Simulation summary

Calculations on the elementary step SiHCl₃* → SiHCl₂* + Cl* on the Si termination of tetragonal MoSi₂(112) at 19.4 nm⁻² Mo precoverage (surface cell area 1.24 nm²) with r2SCAN+rVV10//rev-vdW-DF2 (remark: not checked against measurements; an adsorbed state may be short-lived; it may split as it lands; the surface itself rearranges; the layer rearranges into a lower form than its reference; a pose with a barely broken bond is lower) yield a ΔE of reaction with adsorbates at infinite separation of -3.68 eV.
With r2SCAN+rVV10//rev-vdW-DF2, we obtain for the fragmentation of surface-bound CHCHN into HCN and CH adsorbates on NiSi(010) (Ni and Si in the terminating layer, unit cell edges b < a < c) (remark: not checked against measurements) a ΔE of reaction with adsorbates at infinite separation of 0.13 eV.